Simulation summary

formula; case; functional; remark; result
monoclinic HfO2; F-vacancy pair (F_{O}–V_{O}), on the O site with 3 Hf neighbours at a mean 2.08 Å and the O site with 3 Hf neighbours at a mean 2.08 Å, net spin 1 μB at charge +2 and 0 μB at charge +1, in a metastable form at charge +1; HISS + one-dimensional multiphonon theory with HSE06 coupling; "the pair isn't bound at some charges; other routes probably dominate; such values missed their lab check badly, and real capture can be far faster"; direct multiphonon capture cross-section at 300 K (electron capture at charge +2) 1.3e-17 cm²
4H-SiC; substitutional Au on the Si site (Au_{Si}), on the hexagonal site of Si, net spin 2 μB at charge -1 and 1 μB at charge -2; HSE06 + one-dimensional multiphonon theory; "from an extrapolated curve; other routes probably dominate; such values missed their lab check badly, and real capture can be far faster"; "direct multiphonon capture cross-section at 300 K (electron capture at charge -1) 9.5e-21 cm²; direct multiphonon capture cross-section at 150 K (electron capture at charge -1) 1.4e-21 cm²; direct multiphonon capture cross-section at 450 K (electron capture at charge -1) 3.7e-20 cm²; direct multiphonon capture coefficient at 300 K (electron capture at charge -1) 1.9e-13 cm³/s; activation energy of the capture cross-section near 300 K (electron capture at charge -1) 0.08 eV"